Simulation summary

La2Sc4In3Ga3 (#139) / PET-OMat-S (machine-learned potential) / energy of formation: -0.49 eV per atom